Computed values

Calculations on the junction between InGaSb (In fraction 0.125) and InGaSb (In fraction 0.3125), coherently strained to (001)-oriented Al0.125Ga0.875Sb with HSE06 + spin-orbit coupling yield a conduction band discontinuity ΔEc (positive if higher in In0.3125Ga0.6875Sb) of -0.0266 eV, a valence band discontinuity ΔEv (positive if higher in In0.125Ga0.875Sb) of -0.0732 eV, a calculated bandgap of In0.125Ga0.875Sb of 0.448 eV and a calculated bandgap of In0.3125Ga0.6875Sb of 0.348 eV.
With r2SCAN+rVV10, we obtain for an InAs(110) (F-43m)/TiPtGe(110) (F-43m) stack, fit 2 an interfacial work of separation of 1.91 J/m2, a smallest cross-interface atomic separation of 2.56 Å and an interfacial dipole energy of 0.0308 eV.
With r2SCAN+rVV10, we obtain for a Ti5Si3(10-10) (P63/mcm)/AlF3(01-12) (R-3c) stack a smallest cross-interface atomic separation of 1.99 Å and an interfacial dipole energy of -2.08 eV.
With r2SCAN+rVV10 with HSE06 band edges, we obtain for the SrTiO3(100) (Pm-3m)/BaMoO4(001) (I41/a) interface a valence band discontinuity ΔEv (positive if higher in SrTiO3) of 1.60 eV.
Calculations on a LaB6(111) (Pm-3m)/MgMoN2(0001) (P63/mmc) stack with r2SCAN+rVV10 (remark: this method failed a lab check: work of separation) yield an interfacial work of separation of 1.51 J/m2.
Calculations on a (112)-oriented tetragonal SrAu2Al2 surface [I4/mmm] with r2SCAN meta-GGA yield a surface energy per unit area of 0.93 J/m2.
With HSE06 + spin-orbit coupling, we obtain for the junction between AlAsSb (Sb fraction 0.0625) and GaAsSb (Sb fraction 0.125), coherently strained to (001)-oriented InP a conduction band discontinuity ΔEc (positive if higher in GaAs0.875Sb0.125) of -0.403 eV, a valence band discontinuity ΔEv (positive if higher in AlAs0.9375Sb0.0625) of -0.587 eV, a calculated bandgap of AlAs0.9375Sb0.0625 of 1.56 eV and a calculated bandgap of GaAs0.875Sb0.125 of 0.569 eV.
With r2SCAN+rVV10 with HSE06 band edges, we obtain for the La2SiO5(10-1) (P21/c)/Ag2ZnSiS4(010) (Pc) interface a valence band discontinuity ΔEv (positive if higher in La2SiO5) of -1.16 eV and a conduction band discontinuity ΔEc (positive if higher in La2SiO5) of 2.11 eV.
With r2SCAN+rVV10, we obtain for Ag(111) on TeO2(101) (paratellurite structure) an interface spacing of 2.39 Å.
Calculations on cubic double perovskite Ba2YBiO6 with r2SCAN with HSE06's edges yield an n-type Schottky barrier height with Al(001) (r2SCAN with HSE06 band edges) of 0.72 eV and a p-type Schottky barrier height with Al(001) (r2SCAN with HSE06 band edges) of 3.14 eV.
Calculations on the Re(0001)/VN(001) (rock salt type) interface with r2SCAN+rVV10 yield an interfacial work of separation of 2.75 J/m2, a Wad (capped at 2γ_metal) of 2.75 J/m2, a θc of 98.2 degrees and an interface spacing of 2.03 Å.
Calculations on the Ag(111)/Ti2N(111) (anti-rutile type) interface with r2SCAN+rVV10 yield an interfacial work of separation of 2.09 J/m2, a Wad (capped at 2γ_metal) of 2.09 J/m2, a θc of 46.3 degrees and an interface spacing of 2.40 Å.
With r2SCAN+rVV10, we obtain for an Au(110) (Fm-3m)/InGa3N4(010) (Cm) [wurtzite (11-20)] stack a smallest cross-interface atomic separation of 2.18 Å and an interfacial dipole energy of 0.475 eV.
With r2SCAN+rVV10, we obtain for a TiAl3(112) (I4/mmm)/La2Zr2O7(110) (Fd-3m) stack a smallest cross-interface atomic separation of 1.81 Å and an interfacial dipole energy of 1.41 eV.
Calculations on R-3m Y2C(0001) on P63/mcm Hf5Si3(10-11) with r2SCAN+rVV10 yield an interfacial work of separation of 2.36 J/m2, a smallest cross-interface atomic separation of 2.78 Å and a work function difference (Y2C minus Hf5Si3) of 0.00951 eV.
Calculations on the HfS2(0001) (P-3m1)/BaGeO3(001) (P212121) interface with r2SCAN+rVV10 with HSE06 band edges yield a valence band discontinuity ΔEv (positive if higher in HfS2) of 0.00423 eV and a conduction band discontinuity ΔEc (positive if higher in HfS2) of -3.65 eV.
With r2SCAN with hybrid band edges, we obtain for the GaN–a-Si0.7Sc0.3O1.59N0.18 interface (remark: a learned potential made the glass; this method failed a lab check: barrier for electrons) a conduction band discontinuity (barrier for electrons) of 3.32 eV.
With r2SCAN+rVV10 with HSE06 band edges, we obtain for a Li(110) (Im-3m)/YFeO3(100) (Pnma) stack (remark: this method failed a lab check: a barrier's change between two metals on one substrate) an n-type Schottky barrier of 0.791 eV and a p-type Schottky barrier of 2.84 eV.
In experiments on the interface of Si with La2Hf2O7, the valence band offset is 2.4 eV (in size, film, internal photoemission) and the conduction band offset is 2.1 eV (in size, film, internal photoemission). With r2SCAN+rVV10 with HSE06 band edges, we obtain for Fd-3m Si(110) on Fd-3m La2Hf2O7(110) a valence band discontinuity ΔEv (positive if higher in Si) of 3.26 eV and a conduction band discontinuity ΔEc (positive if higher in Si) of -1.53 eV.
Calculations on a GeTe(11-20) (R3m)/LaAlO3(110) (Pm-3m) stack with r2SCAN+rVV10 yield an interfacial work of separation of 0.576 J/m2, a smallest cross-interface atomic separation of 1.93 Å and an interfacial dipole energy of 0.844 eV.
Calculations on Pnnm Zr2Se(010) on Pnma GeS(100) with r2SCAN+rVV10 yield a smallest cross-interface atomic separation of 2.47 Å and an interfacial dipole energy of -0.728 eV.
With r2SCAN with HSE06 band edges, we obtain for the ZrSi2–GaSb(001) interface (remark: this method failed a lab check: a barrier's change between two contacts on one III–V crystal; this method failed a lab check: a barrier's change between two nitrides or other such compounds on Si or Ge) an n-type Schottky barrier of 0.369 eV and a p-type Schottky barrier of 0.169 eV.
Calculations on the Sm–CdZnTe2(001) interface with r2SCAN meta-GGA yield an interfacial energy of -2.54 J/m2.
With r2SCAN+rVV10 with HSE06 band edges, we obtain for an IrO2(100) (P42/mnm)/MoS2(0001) (P63/mmc) stack (remark: this method failed a lab check: a barrier's change between two metals on one substrate) an n-type Schottky barrier of 1.25 eV and a p-type Schottky barrier of 0.195 eV.
Calculations on the 2D heterostructure PtSe2/ZrNI with r2SCAN+rVV10 with HSE06 band edges yield a conduction band discontinuity ΔEc (positive if higher in PtSe2) of 0.168 eV.
With r2SCAN+rVV10, we obtain for a Zr(0001) (P63/mmc)/MoS2(0001) (P63/mmc) stack, fit 2 (remark: this method failed a lab check: work of separation) an interfacial work of separation of 1.81 J/m2.
With r2SCAN+rVV10 with HSE06 band edges, we obtain for the 2D heterostructure CaFI/WSi2N4 a conduction band discontinuity ΔEc (positive if higher in CaFI) of 1.17 eV.
With r2SCAN meta-GGA, we obtain for cubic CdZn3Se4 [P-43m] a rigidity modulus of 25 GPa and an E of 65 GPa.
With r2SCAN+rVV10 with HSE06 band edges, we obtain for the YN(100) (Fm-3m)/SiO2(001) (I-42d) interface a valence band discontinuity ΔEv (positive if higher in YN) of 3.35 eV and a conduction band discontinuity ΔEc (positive if higher in YN) of -3.42 eV.
Calculations on a CrB4(101) (Pnnm)/ZnAl2O4(100) (Fd-3m) stack with r2SCAN+rVV10 yield a smallest cross-interface atomic separation of 1.47 Å and an interfacial dipole energy of -0.0428 eV.
Calculations on a Ta3B2(100) (P4/mbm)/SiB3(100) (Imma) stack with r2SCAN+rVV10 yield a smallest cross-interface atomic separation of 1.76 Å and an interfacial dipole energy of -1.12 eV.
Calculations on F-43m InP(110) on Fddd SrN6(011) with r2SCAN+rVV10 with HSE06 band edges yield a valence band discontinuity ΔEv (positive if higher in InP) of 1.86 eV and a conduction band discontinuity ΔEc (positive if higher in InP) of -1.68 eV.